With r²SCAN+rVV10 on rev-vdW-DF2 geometries, we obtain for an ordered monolayer of the carboxylic acid C7H5F9O2 (R-COOH → RCOO* + H*, R = 1H,1H,2H,2H-perfluorohexyl, H* on a surface anion) on clean rutile TiO$_2$(110) (remark: this kind of calculation missed its lab check; sensitive to the slab's thickness; at one density or more, protons moved, so the layer isn't quite the equation's product) a packing density with the lowest energy per molecule among 2.09, 2.61 and 3.49 of 2.09 molecules/nm².

With RPBE//rev-vdW-DF2, we obtain for SiH3SiH2SiH2 adsorbed on Si-terminated PtSi(011) (axes b < a < c) precovered with 3.8 CH3 per nm² (supercell area of 1.58 nm²) (remark: the same calculation in rev-vdW-DF2 missed its lab check on clean surfaces) a formation energy ΔE$_f$ with respect to gaseous SiH$_4$ and H$_2$ of -0.12 eV and an adsorption energy difference from the bare surface (positive if weaker) of 0.15 eV.

With ωB97M-V/SMD//B3LYP-D4, we obtain for the aqueous cleavage of the Ge-Si bond of GeH(SiH3)(OH)-SiH3 (a cluster model of SiGe) by HF2⁻ with NH4⁺ (3 further explicit waters, etchant at 1 mol/L, its parts already together, direct path with no adduct) (remark: this method missed its lab check; ωB97M-V's barriers for Ge and SiGe are far above those from measured etch rates) a contribution of the gas-phase electronic energy to Δ‡G at T = 25 °C of 134.2 kJ mol⁻¹, a solvation part of ΔG$_{act}$ (continuum model, T = 25 °C) of -32.1 kJ mol⁻¹, a zero-point energy contribution to the Gibbs free energy of activation at 25 °C of -6.7 kJ mol⁻¹, a thermal enthalpy term ΔH‡_therm of the Gibbs energy of activation at 25 °C of 2.2 kJ mol⁻¹ and a ΔG‡ − ΔH‡ at 25 °C (entropic term, −TΔS‡) of 46.3 kJ mol⁻¹.

Calculations on F incorporated on the O sublattice paired with an O vacancy defect in alpha-quartz SiO$_2$ (spin-polarized, total moment 0 μB at charge state +1 and 1 μB at charge state 0) with HSE06 yield a ΔQ in the one-dimensional configuration coordinate diagram (+1/0) of 4.71 amu^½ Å and a largest shift in atomic position between the relaxed +1 and 0 charge states of 0.75 angstrom.

With DD-PBE0 on HSE06 geometries, we obtain for Hf on Al's site next to N on O's site in θ-Al2O3 [C2/m] (charge -1, spin 1/2, on the Al site with 6 O at a mean 1.93 Å and the O site with 4 Al at a mean 1.93 Å, about Cs symmetry, nucleus: Al with 6 O at 1.80 to 1.97 Å, 3.06 Å from the atom with the most spin, mean of 2 alike) (remark: the isotropic part lacks core polarization) a ²⁷Al isotropic hyperfine coupling constant of 58.0 MHz and a ²⁷Al anisotropic hyperfine constant b (A∥ = a + 2b) of 1.76 MHz.

With r2SCAN, we obtain for Ca in solid solution in NiAl [Pm-3m, no. 221] (Δμ$_i$ ≤ 0 and vacancy E$_f$ ≥ 0 as the only bounds on the rich limits, no limits from other compounds) (remark: this method missed its lab check) an equilibrium activation energy Q for diffusion via Al vacancies in the Ni-rich limit, measured from its lowest-energy site of 2.70 eV and a Q (V_Al mechanism, equilibrium, Al-rich, from the most stable site) of 3.75 eV.

With HSE06, we obtain for an O vacancy defect paired with the H interstitial in HfZrO$_4$ [Pc, no. 7] (O site, 2 Hf + 2 Zr neighbours at a mean 2.19 Å, net moment 0 μB at charge -1 and 1 μB at charge -2, metastable form at charge -2) (remark: the host also self-traps holes; such values missed their lab check) an emission linewidth at 0 K for hole capture by the -2 charge state of 0.47 eV.

With ωB97M-V//ωB97X-D3(BJ), we obtain for the gas-phase conversion of BHCl$_2$ to BH$_2$Cl via protonolysis by H$_2$ with release of HCl a ΔH$_r$(T = 298 K) of 77.3 kJ mol⁻¹, a Gibbs free energy of reaction at 100 °C and 1 bar of 69.0 kJ mol⁻¹, a Gibbs free energy of reaction at 200 °C and 1 bar of 67.1 kJ mol⁻¹, a Gibbs free energy of reaction at 300 °C and 1 bar of 65.3 kJ mol⁻¹ and a Gibbs free energy of reaction at 400 °C and 1 bar of 63.8 kJ mol⁻¹.

Calculations on *AlH$_3$Cl → *AlH$_2$Cl + *H over Mo(110) with harmonic transition-state theory on rev-vdW-DF2 (remark: this method missed its lab check on barriers; a bond is so stretched that an adsorbate may be little more than its pieces; the path may not begin at the reactant's pose; no saddle was found on the path) yield a log10 of the forward rate coefficient in s⁻¹ at 200 °C of 11.9, a log10 of the forward rate coefficient in s⁻¹ at 300 °C of 12.1 and a log10 of the forward rate coefficient in s⁻¹ at 400 °C of 12.2.

With PBE0-D3(BJ)/SMD//B3LYP-D4, we obtain for the Ta–O bond-breaking reaction of the Ta$_2$O$_5$ model cluster TaO(OH)$_2$-OTaO(OH)$_2$ with HO$_2$⁻ (O–O bond retained) in water (3 additional explicit waters, etchant concentration 1 mol/L, via initial coordination of the entering group to the metal) (remark: this method missed its lab check; the metal has fewer neighbors than in many solids, so may react far more easily than its film; the metal may hold too few waters; ωB97M-V's barriers on metals are below measured ones; forms with a further bridge, which can be much lower, were left out) a Gibbs energy of activation at 25 °C taken as the largest increase from the reactants or any preceding minimum of 64.7 kJ mol⁻¹.

Calculations on I incorporated on the Sb sublattice in zinc-blende GaSb (chemical potentials referenced to the elemental phases) with r²SCAN+rVV10 with HSE06 band edges (remark: an unsure finite-size correction; not checked against measurements) yield a formation energy ΔE$_f$ with the Fermi level at the center of the bandgap of 1.40 eV and an equilibrium charge state for a mid-gap Fermi level of 2 e.

With HSE06, we obtain for La on Hf's site next to Zr on Hf's site in monoclinic HfO2 [P21/c] (charge +2, spin 3/2, about C1 symmetry, nucleus: O with 2 Hf at 2.05 to 2.11 Å, 1 O at 2.10 Å and 1 La at 2.34 Å, 6.03 Å from the atom with the most spin) a p contribution to the site's PAW-sphere spin magnetisation of 0.425 electrons.

With r²SCAN ΔSCF, we obtain for Al on C's site next to Be on C's site in C [Fd-3m] (charge -1, atom: C with 3 C at 1.51 to 1.52 Å and 1 Al at 1.86 Å, 1.9 Å from the defect) (remark: such values missed their lab check; one k-point can split like atoms by about 0.3 eV) a C 1s BE shift vs. pristine crystal of -3.12 eV, a C 1s initial-state CLS vs. defect-free bulk of -3.20 eV and a final-state contribution to the C 1s core-level shift relative to the perfect crystal of 0.08 eV.

Calculations on the W interstitial in Pd$_2$Si [P-62m, no. 189] with PBEsol on r²SCAN geometries (remark: not checked against measurements; a lower, disordered structure isn't counted; it pushes an atom of Pd off its site) yield a heat of solution of W from bulk tungsten of 2.98 eV.

With PBEsol on rescaled r²SCAN geometries, we obtain for a single He atom inserted into amorphous Ru$_{50}$Ta$_{50}$ (in one cell, at the most stable site, with nearby atoms Ta 1.96, Ru 2.42, Ru 2.56 Å away, without zero-point energy) (remark: not checked against measurements; a site's energy may be too low, if the glass itself settled; a learned potential made the glass) a solution energy of helium at the most stable site per atom, w.r.t. He gas of 2.85 eV.

Calculations on Sn-substituted Ruddlesden-Popper Sr$_5$Ti$_4$O$_{13}$ (2 Sn on Ti sites per 2 f.u.) (lowest arrangement found, stress-free, space group Aea2, the ideal Ruddlesden-Popper cell's axes a ≤ b) with PBEsol on r²SCAN+rVV10 geometries (remark: not checked against measurements; its symmetry isn't settled) yield an a-axis Born effective charge averaged over the Sr atoms of 2.46 e, an average Born dynamical charge of Sr along b of 2.46 e, an average c-axis Born charge of strontium of 2.67 e, an a-axis Born effective charge averaged over the Ti atoms of 7.06 e, an average Born dynamical charge of Ti along b of 7.06 e and an average c-axis Born charge of titanium of 5.83 e.

Calculations on Sr on Zr's site next to Ta on Zr's site in monoclinic ZrO2 [P21/c] (charge -2, spin 1/2, about C1 symmetry, nucleus: O with 1 Zr at 1.99 Å, 1 Ta at 2.00 Å and 1 Sr at 2.44 Å, 2.0 Å from the atom with the most spin) with r²SCAN on HSE06 geometries (remark: in a test radical the isotropic part was over 25% off the all-electron value) yield a ¹⁷O hyperfine coupling (A$_{xx}$ + A$_{yy}$ + A$_{zz}$)/3 of 2.99 MHz and an axial component of the ¹⁷O hyperfine tensor, (A∥ − A$_{iso}$)/2 of -1.60 MHz.

With PBEsol ΔSCF on r²SCAN+rVV10 geometries, we obtain for a Cl atom (in AlCl2; bonded to Al) of reacted AlCl3 (split into AlCl2 (on O and Zn) and Cl (on Zn)) on hydroxylated wurtzite ZnO(0001) with a bridging OH density of 5.6 × 10¹⁴ cm⁻² (0.92 nm⁻² coverage) (remark: its lab check passed, but had no case like this; the slab has an unscreened polarization field; the slab's own field lowers the top's lines by roughly 0.2 eV against the substrate's; other products may be lower) an E$_B$(Cl 2p3/2) (adsorbate-free surface E$_{vac}$ = 0, calibrated to one experimental line) of 202.40 eV.

Calculations on an O atom (bonded to 3 In and 1 Ga; 3.52 Å from the defect) at an O vacancy (charge 0; the missing O was bonded to 3 In; nearest metals In at 1.9 Å, In at 1.9 Å, In at 2.5 Å, In at 3.0 Å and Ga at 3.4 Å) in a-In–Ga–Zn–O with cation ratio In:Ga:Zn = 3:2:1 with LAK on r²SCAN geometries (remark: such values missed their lab check; a learned potential made the glass) yield a nuclear quadrupole coupling constant C_Q of ¹⁷O of -2.10 MHz.

Calculations on SiH$_3$N(CH$_3$)$_2$(ads) → SiH$_2$N(CH$_3$)$_2$(ads) + H(ads) on Mo$_3$Si(110) (Si termination, F precoverage 14.8 nm⁻²) (supercell area of 1.35 nm²) with harmonic transition-state theory on r²SCAN+rVV10//rev-vdW-DF2 (remark: the same calculation in rev-vdW-DF2 missed its lab check on clean surfaces' barriers; the surface itself rearranges; the layer rearranges into a lower form than its reference; an adsorbed state may be short-lived; it may split as it lands; counts from the reactant's rearranged layer; the top may be too high, as its layer is in a higher form than the reactant's; may include a further rebuilding of the surface; the saddle is mainly another motion than the bond's breaking; may be too fast, as any rise to the separated fragments isn't counted) yield a log10 of the forward rate coefficient in s⁻¹ at 200 °C of 3.7, a log10 of the forward rate coefficient in s⁻¹ at 300 °C of 5.2 and a log10 of the forward rate coefficient in s⁻¹ at 400 °C of 6.2.

Calculations on wurtzite ZnO with Sn on 2.08% of the cation sites and compensating vacancies on 2.08% of the cation sites (stress-free, one quasi-random Zn46SnO48 cell, single domain) with r²SCAN+rVV10 yield an e33 (clamped-ion) of -0.62 C/m2, an internal-strain part of the piezoelectric stress constant e33 of 2.13 C/m2 and a C33 at fixed internal atomic coordinates of 306 GPa.

With rev-vdW-DF2, we obtain for an ordered monolayer of the thiol C6H6S (R-SH → RS* + ½ H2, R = phenyl) on bare Rh(111) surface (remark: this kind of calculation missed its lab check; at one density or more, a ring has leant over, and binds through its carbons) a packing density with the lowest energy per molecule among 3.22, 4.02 and 4.6 of 3.22 molecules/nm².

Calculations on OH on S's site in free-standing monolayer SnS (puckered) with dielectric-dependent range-separated hybrid r²SCAN yield a thermodynamically stable charge state with the Fermi level at mid-gap of 1 e, a q$_{max}$ (stable charge states) of 1 e and a minimum stable charge state of -1 e.

Calculations on Se incorporated on the As sublattice paired with Si incorporated on the As sublattice in zinc-blende GaAs [F-43m, no. 216] (most stable geometry for each charge state) with r2SCAN yield an algebraically smallest eigenvalue of P$_{ij}$, the elastic dipole tensor, in the 0 charge state (positive if the crystal expands) of 0.8 eV, an intermediate principal elastic dipole component, charge 0 (sign convention: positive = expansive) of 0.9 eV and a largest principal value of the elastic dipole tensor in charge state 0 (positive for lattice expansion) of 1.2 eV.

With r²SCAN ΔSCF on HSE06 geometries, we obtain for an O atom (bonded to 2 Ga at 1.81 to 1.88 Å and 1 Zn at 1.93 Å; 3.2 Å from the defect's centre; 5.6 Å into the amorphous InGa3Zn2O8 from the other interface) at an O vacancy with added N (charge -1; 6.2 Å into the amorphous InGa3Zn2O8 from the interface) in a stack of all-amorphous HfO$_2$-on-InGa$_3$Zn$_2$O$_8$ stack (remark: atoms' shifts narrowly missed their lab check; one small model of the interface; includes a wider rearrangement of the stack) an E$_B$(O 1s, with defect) − E$_B$(O 1s, same atom without defect) of -0.35 eV.

Calculations on a Ga atom (bonded to 5 O; 3.38 Å from the defect) at an O vacancy with one H 2.9 Å away (charge -1; as H on metal; the missing O was bonded to 3 Ga; the metals nearest to the vacant site are Ga at 1.6 Å, Ga at 1.6 Å, Ga at 2.1 Å, Ga at 3.4 Å and Ga at 3.4 Å) in amorphous Ga-Zn mixed oxide with a molar Ga-to-Zn ratio of 5:1 with r2SCAN (remark: not checked against measurements; a learned potential made the glass; metals trap two of the electrons; without the cell's charged background, about 0.2 eV higher per unit of positive charge; with the core hole its sign may differ) yield an initial-state gallium 1s core-electron binding energy minus its mean value in the film without defects of -0.02 eV and an initial-state ΔBE(Ga 1s) vs. the same atom without the defect of -0.11 eV.

With PW6B95-D3(BJ)//ωB97X-D3(BJ), we obtain for the gas-phase reaction of RhF$_6$ with CH$_3$C(O)OH to form Rh(CH$_3$C(O)O)F$_5$ by proton transfer and HF elimination (remark: the same calculation in ωB97M-V missed its lab check on activation energies) a ΔH$_{act}$ at 298 K (quartet PES, separated reactants as zero) of -12.7 kJ mol⁻¹.

With rev-vdW-DF2//r²SCAN+rVV10, we obtain for the ligand transfer F* + AlCl2(CH3) → Cl* + AlFCl(CH3), which hands Cl to a top Si atom (originally bonded to 3 N and 1 F) on β-Si$_3$N$_4$(0001) surface terminated with 6.0 F and 6.0 NH per nm² (1.50 nm² supercell) (remark: not checked against measurements) an E$_{ads}$ before reaction (negative = bound) of -0.76 eV, an overall reaction energy, separated reactants to separated products of 0.33 eV, an energy of the adsorbed product state with respect to the separated reactants of -0.47 eV and a desorption energy of the gaseous reaction product of 0.80 eV.

With HSE06 on r²SCAN geometries, we obtain for an O atom (bonded to 1 In and 3 Zn; to 2 In and 2 Zn without the defect; 2.61 Å from the defect) at interstitial H (charge -1; as H on metal; nearest metals In at 1.8 Å, Zn at 2.7 Å, In at 2.8 Å, Zn at 2.9 Å and Zn at 2.9 Å) in amorphous In-Zn mixed oxide with a molar In-to-Zn ratio of 1:5 (remark: such values missed their lab check; a learned potential made the glass; usually not the lowest form at this charge; includes a lasting rearrangement of the glass) a nuclear quadrupole coupling constant C_Q of ¹⁷O of -3.57 MHz.

Calculations on one CO2 molecule on free-standing monolayer h-BN with a triangular 16-atom hole (ten B and six N) whose 12 rim atoms are replaced by O (the relaxed defect's two sides differ, and one is called the upper, in its physisorption well on the way in from above) with r²SCAN+rVV10 yield a height of its centre of mass above the sheet's mid-plane of -0.09 Å, a radial distance of the mass center from the surface normal through the defect center of 1.76 angstrom, an acute inclination of the molecular axis to the sheet normal of 4 degrees, a Bader charge q of the molecule of -0.01 e, a minimum molecule–sheet distance d(C_mol–O_sheet) of 2.82 angstrom and a smallest molecule–sheet O···O distance of 3.05 angstrom.

With optB88-vdW//rev-vdW-DF2, we obtain for *CH$_3$CHCHC → *CH$_2$CHCHC + *H over Co(0001) (remark: not checked against measurements) a surface reaction energy ΔE, each adsorbate in its own cell of -0.22 eV.

With r²SCAN+rVV10, we obtain for a shorted capacitor of polar (Pca21) Hf0.5Zr0.5O2 (001) between Ti-ended TiN(111) electrodes (8 cation planes thick, ordered alloy, rock-salt TiN strained to fit the film, single domain, polarization counted from cubic fluorite, with Sn in place of all the outermost cations at its top interface, polarized away from the top interface) (remark: not checked against measurements; an interface reacted; the film became distorted at an interface; the reference film became distorted at an interface) a change in electron barrier height at the top interface relative to the stoichiometric interface of 1.66 eV.